DFT results

Q: What does optB88-vdW//rev-vdW-DF2 give for the dissociation of adsorbed CH2NCCH into adsorbed CH2NCC and H on the Ni/Si-terminated NiSi(111) surface (remark: not checked against measurements)?
A: The ΔEr (each adsorbed species calculated separately) is 0.39 eV.